transition-state theory on r²SCAN+rVV10 (no better than guessing on published processes) run on bare Ru(0001) versus hydroxylated hexagonal La2O3(0001), with 10.0 OH per nm², initial uptake of RuO4 with no inhibitor, at 10 Pa precursor (remark: this method missed its lab check on sticking probabilities; first steps on ideal surfaces, not a film's selectivity; the limits are for a further step that takes 1 s or no time; the slab has a lower form; this approach missed its lab check on selectivity; uptake on Ru(0001) may be too high) finished: minimum log10 ratio of the uptake rate on Ru(0001) to that on La₂O₃ at 150 °C = 0.0, minimum log10 ratio of the uptake rate on Ru(0001) to that on La₂O₃ at 250 °C = 0.1, minimum log10 ratio of the uptake rate on Ru(0001) to that on La₂O₃ at 350 °C = 0.5, upper estimate of log10 of the uptake rate on Ru(0001) relative to La₂O₃ at 150 °C = 8.0, upper estimate of log10 of the uptake rate on Ru(0001) relative to La₂O₃ at 250 °C = 9.4, upper estimate of log10 of the uptake rate on Ru(0001) relative to La₂O₃ at 350 °C = 10.7